Calculated properties

compound  system  method  remark  result
vacant O site with NH introduced, located close to where amorphous SiO₂ meets amorphous InGaZnO₄ in model 2  d_int = 0.5 Å (in a-InGaZnO₄, from interface #1)  HSE06  one site in one model; this method missed its lab check  transition level above valence band of amorphous InGaZnO4 (+1/0) 1.17 eV
O vacancy near the amorphous Al₂O₃/amorphous InGaZnO₄ interface  5.1 Å from interface 2 in a-InGaZnO₄, coordinated by 2 In and 2 Zn  TASK  one site in one model; the glass itself may hold the carrier; includes a wider rearrangement of the stack; not converged with the cell's size; a lower structure may be missing; the same calculation in HSE06 missed its lab check  transition level above valence band of amorphous InGaZnO4 (+2/0) 1.89 eV
O vacancy near the amorphous HfO₂/amorphous InGaZnO₄ interface  6.3 Å from interface 1 in a-InGaZnO₄, coordinated by 2 Ga and 1 In  HSE06  one site in one model; a metastable level; includes a wider rearrangement of the stack; not converged with the cell's size; this method missed its lab check  transition level above valence band of amorphous InGaZnO4 (+1/0) 1.60 eV; transition level below conduction band of amorphous InGaZnO4 (+1/0) 1.02 eV; transition level above valence band of amorphous HfO2 (+1/0) 1.37 eV; transition level below conduction band of amorphous HfO2 (+1/0) 4.19 eV